fluorinated (1̄11)-oriented slab of monoclinic HfO₂ with 18.3 × 10¹⁴ fluorine atoms per cm², ligand transfer F* + Hhfac → hfac* + HF, which hands hfac to a top Hf atom (originally bonded to 5 F and 3 O), 1.31 nm² slab cell by RPBE//r2SCAN+rVV10 (remark: r2SCAN+rVV10 missed its lab check on barriers; the barrier may be largely the molecule's release from another site; the starting site has a lower form; the surface is metastable, as it has a lower form) => barrier height measured from the adsorbed state 1.29 eV, energy of the TS referenced to the separated reactants 2.02 eV, Ea,reverse relative to an intermediate 1.21 eV
otherwise H-covered Si(001)-2×1 with rebonded SB steps, reaction Si3H8(g) → Si2H5* + SiH3* (dissociative adsorption) at two neighbouring rebonded atoms at a step's foot (bare Si and bare Si), 4.73 nm² cell by RPBE//r2SCAN+rVV10 (remark: r2SCAN+rVV10 missed its lab check on barriers; a barrierless path may exist) => ΔE‡ (from the adsorbed state) 0.22 eV, apparent barrier referenced to separated reactants 0.51 eV, backward reaction barrier 2.48 eV, overall activation energy, largest rise from any state to a later one 0.51 eV
organosilicate glass (SiCOH) with 25% of its bridges as Si-CH₂-Si (Si₃₂C₁₆O₄₈H₃₂ model), reaction Si-C + HCl → Si-Cl + H-C of one molecule with one Si-C bond, for the bond with the lowest-energy transition state found by r2SCAN+rVV10 (remark: barely checked against measurements; the glass is a bond-switching model; probably about 0.2 eV too low, to judge by coupled cluster on molecules) => activation energy relative to the molecule's lowest-energy state next to the bond 1.39 eV
Ge(100)-2×1 with the dangling bond of every dimer atom saturated by one H, etch step (*Ge)GeF3 + HF(g) → *GeH + GeF4(g) (HF breaking the last Ge-Ge back bond; once the site has reacted with 2 HF), A_cell = 1.28 nm² by HSE06-D3(BJ)//r2SCAN+rVV10 (remark: r2SCAN+rVV10 missed its lab check on barriers; a lower path may exist) => barrier height ΔE‡ above the adsorbed pre-reaction complex 2.25 eV, ΔE‡ measured from the separated reactants 1.89 eV
α-cristobalite SiO2(101) with 4.9 single silanols per nm², reaction O-AlMe2* + NH2 → O-AlMe(CH2)* + NH3 (hydrogen abstraction by a radical; following O-H* + AlMe3 → O-AlMe2* + CH4; the grafted Al is bonded to one O and one OH of the surface), 1.63 nm² cell by r2SCAN+rVV10 (remark: not checked against measurements; depends by tenths of an eV on whether the radical is hydrogen-bonded; depends on whether the radical takes a hydrogen bond) => intrinsic activation energy (adsorbed state to transition state) 0.19 eV, E(TS) − E(separated reactants) -0.19 eV, activation barrier for the reverse reaction, starting from the adsorbed products 0.59 eV, overall ΔE‡ including the desorption step (greatest rise from any state to any that follows it) 0.35 eV
TiN(111), with a full layer of O in the places of the next N, and H on one O in three, reaction OH* + BuPO3H2 → O2P(OH)Bu* + H2O (BuPO3H2 = butylphosphonic acid), 0.93 nm² cell by RPBE//r2SCAN+rVV10 (remark: r2SCAN+rVV10 missed its lab check on barriers; from a constrained structure, not a true saddle) => barrier height measured from the adsorbed state 3.04 eV, transition-state energy referenced to the reactants at infinite separation 2.36 eV
otherwise H-covered Si(001)-2×1, reaction Ge2H6(g) → GeH3* + GeH3* (dissociative adsorption; GeH3 goes to the Si atom and GeH3 to the P atom) at the two atoms of one dimer (bare Si and bare P), 2.36 nm² cell by RPBE//r2SCAN+rVV10 (remark: r2SCAN+rVV10 missed its lab check on barriers) => ΔE‡ (from the adsorbed state) 0.47 eV, apparent barrier referenced to separated reactants 0.84 eV, backward reaction barrier 0.80 eV, overall activation energy, largest rise from any state to a later one 0.84 eV
amorphous Si2N2O with 1.7 NH2, 3.4 OH and 3.4 NH per nm², reaction PH2(tBu) → C4H10P* + H* (by P-H scission, with the H going to the surface's N or O, opening one of the surface's Si-N bonds; PH2(tBu) = (tert-butyl)phosphine), 1.18 nm² cell by rev-vdW-DF2//r2SCAN+rVV10 (remark: r2SCAN+rVV10 missed its lab check on barriers; its edge-sharing tetrahedra may be unusually reactive; one patch of a glass that a learned potential made; the slab has a lower form) => barrier height measured from the adsorbed state 1.85 eV, transition-state energy referenced to the reactants at infinite separation 1.37 eV
H-covered In₀.₅Ga₀.₅P(001)-2×2, reaction Mg(C5H5)2(g) + H* → MgC5H5* + C5H6(g) (exchange with a surface group; the molecule's C atom bonds to the surface group's H atom, and the rest of the molecule stays on the surface) at a surface P atom, 1 H/dimer, cell area 1.28 nm² by rev-vdW-DF2//r2SCAN+rVV10 (remark: not checked against measurements; one random arrangement of the alloy) => ΔE‡ (from the adsorbed state) 0.64 eV, apparent barrier referenced to separated reactants -0.14 eV, Ea,rev (from adsorbed products) 0.11 eV, Ea,overall incl. desorption (largest energy increase from any state to a later one) 0.85 eV
F/NH-terminated amorphous Si₃N₄ (4.3 F nm⁻², 4.3 NH nm⁻²), reaction F* + BuSH → SBu* + HF (BuSH = butanethiol), in-plane cell area 1.16 nm² by r2SCAN+rVV10 (remark: this method missed its lab check on barriers; its edge-sharing tetrahedra may be unusually reactive; one patch of a glass that a learned potential made; the slab has a lower form) => barrier height measured from the adsorbed state 1.78 eV, transition-state energy referenced to the reactants at infinite separation 1.08 eV
bare iridium(111), reaction SiMe3(NMe2) → SiMe3* + NMe2* (SiMe3(NMe2) = (dimethylamino)trimethylsilane), in-plane cell area 1.02 nm² by r2SCAN+rVV10 (remark: this method missed its lab check on barriers; a structure isn't fully relaxed) => barrier height measured from the adsorbed state 1.08 eV, transition-state energy referenced to the reactants at infinite separation -0.34 eV
OH-covered Cu₂O(100) (5.6 bridging OH per nm²), a model for native Cu oxide, reaction C4H12NOSi* + H2 → C4H13NOSi + H* at a full inhibitor layer of bis(dimethylamino)dimethylsilane (bound by SiMe2(NMe2)2 + H* → SiC4H12N* + C2H7N; 1.4 per nm²), in-plane cell area 1.43 nm² by rev-vdW-DF2//r2SCAN+rVV10 (remark: r2SCAN+rVV10 missed its lab check on layers' densities and losses) => barrier height measured from the adsorbed state 0.92 eV, transition-state energy referenced to the reactants at infinite separation 0.89 eV, reaction energy with the products still adsorbed, referenced to the separated reactants 0.75 eV, overall reaction energy, separated reactants to separated products 0.79 eV, byproduct desorption energy, E_des 0.04 eV
amorphous InGaZnO4 with 6.9 OH per nm², reaction O-H* + Si2Cl6 → O-Si(SiCl3)Cl2* + HCl (first ligand exchange; SiCl3 = trichlorosilyl), 1.16 nm² cell by ωB97M-V//r2SCAN+rVV10 (remark: r2SCAN+rVV10 missed its lab check on barriers; a barrierless path may exist; a more strongly bound state lies off this path; one patch of a glass that a learned potential made) => ΔE‡ (from the adsorbed state) 0.42 eV, Ea,overall incl. desorption (largest energy increase from any state to a later one) 0.46 eV
bare tungsten(110), reaction 2 SiC4H11O3* → SiC4H10O3* + C4H10 + SiH2O3* at a full inhibitor layer of butyltrihydroxysilane (bound by Si(nBu)(OH)3 → SiC4H11O3* + ½ H2; 5.4 per nm²), in-plane cell area 1.48 nm² by rev-vdW-DF2//r2SCAN+rVV10 (remark: r2SCAN+rVV10 missed its lab check on layers' densities and losses; other bonds change too) => activation energy Ea 2.23 eV
NH₂/H-terminated GaN(101̄0), with one NH₂ per surface Ga and one H per surface N, reaction N-H* + MoO2Cl2 → N-MoO2Cl* + HCl (first ligand exchange), in-plane supercell area 0.99 nm² by RPBE//r2SCAN+rVV10 (remark: r2SCAN+rVV10 missed its lab check on barriers; a higher saddle may lie on the way) => ΔE‡ (from the adsorbed state) 0.51 eV, apparent barrier referenced to separated reactants 0.29 eV, Ea,rev (from adsorbed products) 0.61 eV, Ea,overall incl. desorption (largest energy increase from any state to a later one) 0.93 eV
bare platinum(111), reaction Hacac → C5H7O2* + H* (by C-H scission, with further changes of bonds; Hacac = acetylacetone (enol)), in-plane cell area 1.07 nm² by rev-vdW-DF2//r2SCAN+rVV10 (remark: r2SCAN+rVV10 missed its lab check on barriers; its electronic state is in doubt) => barrier height measured from the adsorbed state 0.79 eV, transition-state energy referenced to the reactants at infinite separation -0.31 eV
hydroxylated monoclinic ZrO2(-111), with 4.5 bridging OH per nm², reaction O-H* + InMe3 → O-InMe2* + CH4 (first ligand exchange), A_cell = 1.33 nm² by r2SCAN+rVV10 (remark: this method missed its lab check on barriers) => intrinsic activation energy (adsorbed state to transition state) 0.81 eV, E(TS) − E(separated reactants) -0.59 eV, activation barrier for the reverse reaction, starting from the adsorbed products 1.77 eV, overall ΔE‡ including the desorption step (greatest rise from any state to any that follows it) 0.81 eV
bare cobalt(0001), reaction Hacac → acac* + H* (by O-H scission; Hacac = acetylacetone (enol)), in-plane cell area 0.84 nm² by RPBE//r2SCAN+rVV10 (remark: r2SCAN+rVV10 missed its lab check on barriers) => barrier height measured from the adsorbed state 0.76 eV, transition-state energy referenced to the reactants at infinite separation 1.58 eV
otherwise H-covered Ge0.875Sn0.125(001)-2×1, strained to the lattice of Ge (−1.9%), reaction Ge2H6(g) → GeH3* + GeH3* (dissociative adsorption) at the two atoms of one dimer (bare Ge and bare Ge), 2.56 nm² cell by rev-vdW-DF2//r2SCAN+rVV10 (remark: r2SCAN+rVV10 missed its lab check on barriers; one random arrangement of the alloy) => ΔE‡ (from the adsorbed state) 0.59 eV, apparent barrier referenced to separated reactants 0.13 eV, backward reaction barrier 1.74 eV, overall activation energy, largest rise from any state to a later one 0.59 eV
amorphous Ta2O5 with 4.7 OH per nm², reaction C5H7O2* + H2O → Hacac + OH* at a full inhibitor layer of acetylacetone (enol) (bound by Hacac + OH* → C5H7O2* + H2O; 3.1 per nm²), 1.27 nm² cell by ωB97M-V//r2SCAN+rVV10 (remark: r2SCAN+rVV10 missed its lab check on layers' densities and losses; one patch of a glass that a learned potential made; the slab has a lower form; the top comes before the co-reactant splits) => barrier height measured from the adsorbed state 0.52 eV, transition-state energy referenced to the reactants at infinite separation 0.00 eV
otherwise clean germanium(001)-2×1 with one tin atom bonded to the first atom as its dimer partner, reaction Cl* + H* → HCl(g) (recombinative desorption) at neighbouring atoms of two dimers in one row (Ge-Cl and Ge-H), in-plane supercell area 2.56 nm² by rev-vdW-DF2//r2SCAN+rVV10 (remark: r2SCAN+rVV10 missed its lab check on barriers) => barrier height 1.18 eV, Ea,rev (from adsorbed products) 0.04 eV, Ea,overall incl. desorption (largest energy increase from any state to a later one) 1.48 eV
otherwise H-covered 4H-SiC(0001̄), reaction NH2* → NH* + H* (decomposition of an adsorbed fragment; the group's H moves to a surface C atom that is two bonds from its site) at two neighbouring top atoms (C-NH2 and bare C), in-plane supercell area 0.98 nm² by rev-vdW-DF2//r2SCAN+rVV10 (remark: r2SCAN+rVV10 missed its lab check on barriers) => barrier height 1.01 eV, backward reaction barrier 1.37 eV
amorphous MoO₃ slab with a surface OH density of 4.1 per nm², modeling the native oxide on molybdenum, reaction Ru(acac)2(CO)2 → Ru(acac)2(CO)* + CO (Ru(acac)2(CO)2 = bis(acetylacetonato)dicarbonylruthenium), in-plane cell area 1.46 nm² by rev-vdW-DF2//r2SCAN+rVV10 (remark: r2SCAN+rVV10 missed its lab check on barriers; from a constrained structure, not a true saddle; its electronic state is in doubt; one patch of a glass that a learned potential made) => barrier height measured from the adsorbed state 1.89 eV, transition-state energy referenced to the reactants at infinite separation 0.84 eV
bare molybdenum(110), reaction [C5H4N]* + Mo(NtBu)2(NMe2)2 → NMe2* + [C5H4N]Mo(NtBu)2(NMe2)* (Mo(NtBu)2(NMe2)2 = bis(tert-butylimido)bis(dimethylamido)molybdenum) at a full inhibitor layer of pyridine (bound by pyridine → C5H4N* + ½ H2; 4.6 per nm²), less one molecule per cell,, in-plane cell area 1.54 nm² by optB88-vdW//r2SCAN+rVV10 (remark: not checked against measurements; from a constrained structure, not a true saddle; its electronic state is in doubt) => barrier height measured from the adsorbed state 2.23 eV
otherwise hydrogen-terminated Si(001) 2x1 surface with non-rebonded SB-type steps, reaction Cl* + H* → HCl(g) (recombinative desorption) at two neighbouring atoms of a step's edge (Ge-Cl and Ge-H), in-plane supercell area 4.73 nm² by rev-vdW-DF2//r2SCAN+rVV10 (remark: r2SCAN+rVV10 missed its lab check on barriers; a spin crossing wasn't calculated; a state with two lone dangling bonds may have a lower, spin-polarized form; the saddle may be that of another motion) => barrier height 1.97 eV, Ea,rev (from adsorbed products) 0.11 eV
SiCO glass without hydrogen (carbon content 9 at.%, represented by Si₄₂C₁₀O₆₄), reaction Si-C + HF → Si-F + H-C of one molecule with one Si-C bond, for the bond with the lowest-energy transition state found by r2SCAN+rVV10 (remark: barely checked against measurements; the glass is a bond-switching model; probably about 0.2 eV too low, to judge by coupled cluster on molecules) => activation energy relative to the molecule's lowest-energy state next to the bond 1.29 eV
hydroxylated bixbyite Y2O3(111), with 3.1 bridging OH per nm², reaction OH* + MeSO3H → O3SMe* + H2O (surface group's replacement), 1.94 nm² cell by RPBE//r2SCAN+rVV10 (remark: not checked against measurements; a barrierless path may exist; a higher saddle may lie on the way; a lower path may exist; the product isn't quite the equation's; the saddle covers only a later part of the step; the saddle may be that of another motion) => barrier height with respect to the start of the path -0.01 eV, apparent barrier referenced to separated reactants -0.82 eV, Ea,rev (from adsorbed products) 0.60 eV, Ea,overall incl. desorption (largest energy increase from any state to a later one) 0.55 eV
hydroxylated alpha-Al₂O₃ (0001) surface with 15.3 bridging OH groups per square nanometre, reaction O-H* + Mo(NtBu)2(NMe2)2 → O-Mo(NtBu)2(NMe2)* + HNMe2 (first ligand exchange), in-plane supercell area 1.37 nm² by rev-vdW-DF2//r2SCAN+rVV10 (remark: r2SCAN+rVV10 missed its lab check on barriers) => ΔE‡ (from the adsorbed state) 0.77 eV, apparent barrier referenced to separated reactants -0.09 eV